Within HSE06, Zr2S2IBr [Pmm2] is found to have a calculated energy band gap of 0.00 eV.
CaBiAuSe3 [P21/m] was studied in HSE06, where its calculated energy band gap equals 0.00 eV.
Au8Ga2Si [C2/m] was studied in HSE06, where its calculated energy band gap equals 0.00 eV.
Within r2SCAN+rVV10, BaAuSb [P-6m2] is found to have a calculated energy band gap of 0.00 eV.
CaNiAs2 [I-4m2] was studied in r2SCAN, where its calculated energy band gap equals 0.00 eV.
Ba2AlSiP [P21/m] was studied in HSE06, where its calculated energy band gap equals 0.64 eV.
(O2)Zn2F6 [P2/c] was studied in HSE06, where its calculated energy band gap equals 0.47 eV.
FeSnIrO6 [P-31c] was studied in r2SCAN+U, where its calculated energy band gap equals 0.00 eV.
Within HSE06, K2TiMo3O12 [R-3m] is found to have a calculated energy band gap of 3.15 eV.
Within HSE06, SiTe [C2] is found to have a calculated energy band gap of 0.91 eV. Measurements on SiTe (amorphous) find an optical gap of 1.24 eV (mobility edge to mobility edge transition, pump-probe reflectivity).
Within r2SCAN+rVV10, TlPuS2 [R-3m] is found to have a calculated energy band gap of 0.35 eV.
Within r2SCAN+rVV10, Cs4HCl2F [P2/m] is found to have a calculated energy band gap of 3.68 eV.
Within HSE06, Tl2UI2Br4 [C2/m] is found to have a calculated energy band gap of 2.69 eV.
Within HSE06, HgPtO2 [R-3m] is found to have a calculated energy band gap of 0.00 eV.
Within r2SCAN, Mg4Rh5Sn [P4/mmm] is found to have a calculated energy band gap of 0.00 eV.
Within HSE06, KBr2Cl6 [C2/c] is found to have a calculated energy band gap of 0.00 eV.